Computed values

rhombohedral Cd3MnTe4 (space group R3m), ferromagnetic (0001) planes stacked antiferromagnetically / LDA (remark: doubtful: it includes the strain energy of another functional's geometry) / ΔE vs. FM start: -1.27 meV per Mn atom
triclinic ZnCdMnNbO6 (space group P1), spin-restricted / r²SCAN / ΔE vs. FM start: 2219 meV per Mn atom
ZnMn2SnO6 (space group R3), no spin / HSE06 (remark: doubtful: it includes the strain energy of another functional's geometry) / ΔE vs. FM start: 2576 meV per Mn atom
rhombohedral MnB2GeO6 (space group R-3), spin-restricted / PBEsol+U (remark: doubtful: it includes the strain energy of another functional's geometry) / ΔE vs. FM start: 4349 meV per Mn atom
tetragonal Pd8Mn (space group I4/mmm), ferromagnetic (110) planes stacked antiferromagnetically / PBEsol (remark: doubtful: the k-mesh, or the interpolation on it, may be too coarse) / ΔE vs. FM start: -10.41 meV per Mn atom
tetragonal MgMn4Se2Te3 (space group I-4m2), spin-restricted / r²SCAN (remark: doubtful: two programs disagree under PBEsol) / ΔE vs. FM start: 2646 meV per Mn atom
thortveitite-type manganese pyroarsenate, spin-restricted / PBEsol / ΔE vs. FM start: 489.1 meV per Mn atom
monoclinic MnO4 (space group P2/m), spin-restricted / TM (remark: doubtful: it includes the strain energy of another functional's geometry) / ΔE vs. FM start: 472.6 meV per Mn atom
hexagonal Mn3Se4 (space group P6_3/m), spin-restricted / MS0 (remark: doubtful: it includes the strain energy of another functional's geometry) / ΔE vs. FM start: 995.6 meV per Mn atom
tetragonal LaMn2GeSi (space group I4mm), ferromagnetic (100) planes stacked antiferromagnetically / r²SCAN (remark: doubtful: it includes the strain energy of another functional's geometry) / ΔE vs. FM start: -221.0 meV per Mn atom
hexagonal Mn2Ge (space group P6_3/mmc), ferromagnetic (11-20) planes stacked antiferromagnetically / HSE06 (remark: doubtful: it includes the strain energy of another functional's geometry) / ΔE vs. FM start: 32.10 meV per Mn atom
trigonal Na2MnF6 (space group P-31m), spin-restricted / WC / ΔE vs. FM start: 1946 meV per Mn atom